Computed values

gallium orthoarsenate [I4_1/amd, no. 141]; DFT-HSE06 (remark: doubtful); hole mass (harmonic mean over directions) 2.121 m_e
Ti4PtS5Se5 [P3m1, no. 156]; r²SCAN+rVV10; lowest optical phonon at the zone centre (negative if imaginary) 15.85 cm⁻¹
Rb5NaSOTe [P4mm]; SevenNet-l3i5 (machine-learned potential); bulk modulus 14 GPa
RbCdIrBr4Cl2 [C2]; HISS; electron effective mass 1.92 electron masses
rock salt cadmium sulphide, +0.5% uniaxial strain along [111]; DFT-r2SCAN; energy relative to the unstrained cell 0.109 meV/atom; uniaxial stress, positive in tension 0.482 GPa
MgLa2Y [P4mm], -1.6% biaxial strain in the (001) plane; DFT-r2SCAN; lattice constant a 3.719 Å; lattice constant c 9.425 Å; density 4.982 g/cm³; mean distance to the nearest neighbour 3.435 Å; shortest distance from Y to its first shell of neighbours 3.303 Å; longest distance from Y to its first shell of neighbours 3.719 Å
HfPt2B2 [I4/mmm]; BEEF-vdW; formation energy -0.51 eV per atom
MgIrZn [I4mm, no. 107]; DFT-PBEsol; elastic constant C13 92.43 GPa; elastic constant C33 123.7 GPa; elastic constant C44 96.32 GPa; Drude plasma energy (mean over directions) 5.155 eV; Drude plasma energy (in the basal plane) 4.717 eV; Drude plasma energy (along c) 5.935 eV